Simulation summary

With LDA, we obtain for a sheet of WSSe (two layers, turned 180°, S over Se) an interlayer binding energy Eb of the two sheets of 0.087 J/m².
Calculations on a sheet of SnS2 (stannic sulfide) (two layers, parallel, S over Sn) with PBE+D3(BJ) yield an interlayer binding energy Eb of the two sheets of 0.283 J/m².
Calculations on a sheet of ZrSSe (two layers, turned 180°, S over Zr) with LDA yield an interlayer binding energy Eb of the two sheets of 0.191 J/m².
Calculations on a sheet of GaSe (two layers, turned 180°, Se over Se) with PBE+D3(BJ) yield an interlayer binding energy Eb of the two sheets of 0.198 J/m².